1. α-silicon nitride, C atom occupying a N lattice site, site 2a at 0 0 0.29, in the growth that favours it most: r²SCAN with HSE06 band edges formation energy with Fermi level at valence band top (charge +1) 0.33 eV, formation energy with Fermi level at valence band top (charge 0) 1.61 eV, formation energy with Fermi level at valence band top (charge -1) 4.33 eV
2. tetragonal Sr2CuGaO3S in P4/nmm, #129, Li atom occupying a Sr lattice site, site 2c at 0.25 0.25 0.18, in the growth that favours it most: r²SCAN with HSE06 band edges formation energy with Fermi level at valence band top (charge 0) 1.67 eV, formation energy with Fermi level at valence band top (charge -1) 1.77 eV
3. tetragonal MgHgSi2P4 in I-4, #82, La atom occupying a Hg lattice site, in the growth that favours it most: r²SCAN with HSE06 band edges formation energy with Fermi level at valence band top (charge +1) 0.83 eV, formation energy with Fermi level at valence band top (charge -1) 5.21 eV, formation energy with Fermi level at valence band top (charge -2) 7.85 eV
4. hexagonal Al5C3N in P6_3mc, #186, Tb atom occupying an Al lattice site, site 2a at 0 0 0.19, in the growth that favours it most: r²SCAN with HSE06 band edges formation energy with Fermi level at valence band top (charge 0) 1.18 eV